compound	system	functional	remark	smallest principal value of the zero-frequency dielectric tensor	middle eigenvalue of the static dielectric tensor	highest principal value of the static permittivity tensor
perovskite BaTiO3 with 4 Nd for Ba and 4 Al for Ti in 8 formula units	one quasi-random cell, stress-free, space group Cc, pseudocubic axes a ≤ b ≤ c, single domain at 0 K and fixed strain	PBEsol	the same calculation in r2SCAN+rVV10 missed its lab check	52.1	58.7	76.1
perovskite BaTiO3 with 1 Zn for Ti and 2 Nb for Ti in 8 formula units	lowest arrangement found, stress-free, space group Cm, pseudocubic axes a ≤ b ≤ c, single domain at 0 K and fixed strain	PBEsol	the same calculation in r2SCAN+rVV10 missed its lab check; the cell is polar, so this may be a frozen ferroelectric's response	42.1	61.2	117
(110) SrTiO3/CaTiO3 perovskite SL	1 and 3 cation planes in turn, stress-free, space group Pcc2, pseudocubic axes a ≤ b, single domain at 0 K and fixed strain	LDA	the same calculation in r2SCAN+rVV10 missed its lab check; the cell is polar, so this may be a frozen ferroelectric's response; omits the quantum motion that keeps real SrTiO3 non-polar	50.6	138	144
Ruddlesden-Popper-type Sr4Zr3O10	(001) film at 0% biaxial strain, space group P21/c, the ideal Ruddlesden-Popper cell's axes a ≤ b, single domain at 0 K and fixed strain	r²SCAN+rVV10 with PBEsol's Born charges and ε∞	not checked against measurements; the Ruddlesden-Popper cell can't hold tilts that may lower it	21.0	28.8	36.4
(111) BaTiO3/CaTiO3 perovskite SL	1 and 1 cation planes in turn, stress-free, space group R3, pseudocubic axes a ≤ b ≤ c, single domain at 0 K and fixed strain	LDA	the same calculation in r2SCAN+rVV10 missed its lab check; the cell is polar, so this may be a frozen ferroelectric's response	42.9	65.1	65.1
perovskite cell of 8 BaZrO3 units with 1 of its zirconium atoms replaced by carbon	stress-free, space group Cm, pseudocubic axes a ≤ b ≤ c, single domain at 0 K and fixed strain	LDA	the same calculation in r2SCAN+rVV10 missed its lab check; the cell is polar, so this may be a frozen ferroelectric's response	33.9	36.5	40.2